Calculated properties

Sn8PdCuLa4 in Cm was studied in BLYP (remark: doubtful: it includes the strain energy of another functional's geometry), where its energy of mixing from La2CuSn4 and La2PdSn4 in the Amm2 structure equals -3.734 meV/atom.